First-principles data

r2SCAN with hybrid band edges predicts that the a-Al0.6Si0.4O1.03N0.44/gallium nitride interface (remark: a learned potential made the glass; this method failed a lab check: barrier for electrons) has a conduction band offset (Al0.6Si0.4O1.03N0.44 relative to GaN) of 2.522 eV.
r2SCAN+rVV10 with HSE06 band edges predicts that nickel(111) in contact with layered boron nitride-type boron nitride (0001) has a Schottky barrier height for electrons of 3.13 eV.
r2SCAN with HSE06 band edges predicts that indium phosphide (001) contacted by ScIn3 (remark: this method failed its lab check) has a Schottky barrier height for electrons of -0.01 eV and a Schottky barrier height for holes of 1.35 eV.
r2SCAN with hybrid band edges predicts that the a-Sc0.7Hf0.3O1.65/silicon interface (remark: a learned potential made the glass; this method failed its lab check) has a conduction band offset (Sc0.7Hf0.3O1.65 relative to Si) of 1.392 eV and a valence band offset (Si relative to Sc0.7Hf0.3O1.65) of 3.458 eV.